tetragonal Hf₄CB₃ (space group P4/mmm)
functional: PBEsol
bulk modulus: 193 GPa

monoclinic AlIn₂Te₂S₂ (space group Cm)
functional: HISS
volume: 25.1 Å³ per atom

tetragonal TaIrNiZn (space group I4̄m2)
functional: SevenNet-l3i5 (machine-learned potential)
shear modulus (Hill average): 45.25 GPa
Young's modulus (Hill average): 126.4 GPa
elastic constant C11: 228.4 GPa
elastic constant C12: 166.1 GPa
elastic constant C13: 205.5 GPa
elastic constant C33: 293.9 GPa

tetragonal Nb₂Pd (space group P4/nmm)
functional: r2SCAN+D3(BJ)-ATM+SOC
density of states within about 0.2 eV of the Fermi level: 0.781 states/eV per atom

orthorhombic BaSrRu₄Ge₂AsP (space group Amm2)
functional: PET-OMAD-S (machine-learned potential)
formation energy: -0.64 eV per atom

rhombohedral LaGaO₃, pressurized to 5 GPa
functional: r2SCAN
lowest optical phonon at the zone centre (negative if imaginary): 35.23 cm⁻¹
mean lattice thermal conductivity at 300 K: 4.051 W/(m K)
lattice thermal conductivity across the c axis at 300 K: 3.652 W/(m K)
lattice thermal conductivity along the c axis at 300 K: 4.850 W/(m K)
mean lattice thermal conductivity at 300 K with a single isotope of each element: 4.062 W/(m K)

tetragonal Ta₂RhNiCu₂Al₂ (space group P4̄m2)
functional: PET-OMat-S (machine-learned potential)
volume: 14.2 Å³ per atom

orthorhombic Rb₃CuI₂ (space group Immm)
functional: PBEsol
formation energy: -0.85 eV per atom

cubic Na₂RuBr₆ (space group Fm3̄m)
functional: PBEsol+DMFT
largest lasting moment of a d shell in the paramagnet: 1.728 μB
largest instantaneous moment of a d shell: 2.133 μB

orthorhombic InAlPSb (space group P222₁)
functional: MACE-MPA-0 (machine-learned potential)
remark: without LO-TO splitting
highest zone-center phonon frequency: 357 cm⁻¹

orthorhombic Ga₃Al₃P₄As₂ (space group Pmm2)
functional: PBEsol
remark: without LO-TO splitting
highest zone-center phonon frequency: 443 cm⁻¹

tetragonal ErGeS (space group P4/nmm)
functional: MACE-MPA-0 (machine-learned potential)
bulk modulus: 83 GPa

CaMgIn2 (space group Fm-3m)
functional: LDA
volume: 23.5 Å³ per atom

Ga3In2Bi5 (space group I-4m2), +1.6% biaxial strain in the (100) plane
functional: PET-OMat-S (machine-learned potential)
lowest optical phonon at the zone centre (negative if imaginary): 22.50 cm⁻¹

monoclinic Ag₂CdGeSe₃Te (space group Cm), (010) plane strained biaxially by +1.6%
functional: LDA
volume: 26.5 Å³ per atom

SnSiO4 (space group Cmmm), -1.5% biaxial strain in the (001) plane
functional: HSE06
theoretical band gap: 4.39 eV